First-principles data

| compound | functional | valence-band edge of the film above that of the substrate [eV] | conduction-band edge of the film above that of the substrate [eV] |
|---|---|---|---|
| trigonal GeO2(10-11) on a GaO2H(100) substrate | r²SCAN+rVV10 with HSE06 band edges | -0.731 | -0.824 |
| CaF2(110) on a rhombohedral BaTiO3(11-20) substrate | r²SCAN+rVV10 with HSE06 band edges | -2.76 | 3.07 |
| SrF2(110) on a MgB7(010) substrate | r²SCAN+rVV10 with HSE06 band edges | -6.20 | 0.720 |
| hexagonal CdSe(10-10) on an As2Te3(001) substrate | r²SCAN+rVV10 with HSE06 band edges | -0.785 | 0.00692 |
| Ar(100) on a LiF(100) substrate | r²SCAN+rVV10 with HSE06 band edges | -1.54 | -2.98 |
| P-4m2 HgCdTe2(100) [zincblende (110)] on I-42d AgInSe2(101) | r²SCAN+rVV10 with HSE06 band edges | 0.459 | 0.00846 |
| Ca3Ti2O7(110) on a trigonal SiO2(10-10) substrate | r²SCAN+rVV10 with HSE06 band edges | 1.07 | -2.76 |
| NaMgF3(010) on a TiO2(112) (I4_1/amd) substrate | r²SCAN+rVV10 with HSE06 band edges | -1.95 | 4.06 |
| tetragonal BaTiO3(110) on a Bi2O2Se(103) substrate | r²SCAN+rVV10 with HSE06 band edges | -1.69 | 0.650 |
| BiSe2(10-1) on a Te2O5(10-1) substrate | r²SCAN+rVV10 with HSE06 band edges | 2.72 | 0.332 |
| cubic ZnS(110) on a MgF2(110) substrate | r²SCAN+rVV10 with HSE06 band edges | 4.56 | -1.66 |
| I-42d CuGaS2(110) on F-43m BeSe(110) | r²SCAN+rVV10 with HSE06 band edges | 0.403 | -0.749 |
| Fm-3m NaF(100) on Fm-3m PbS(100), fit 2 | r²SCAN+rVV10 with HSE06 band edges | -4.54 | 3.86 |
| LaOBr(001) on a Sr3Sn2O7(100) substrate | r²SCAN+rVV10 with HSE06 band edges | -2.11 | -1.22 |
| SnO2(101) on a WSe2(0001) substrate | r²SCAN+rVV10 with HSE06 band edges | -2.66 | -1.22 |
| MgO(100) on an AlAs(110) substrate | r²SCAN+rVV10 with HSE06 band edges | -2.74 | 1.97 |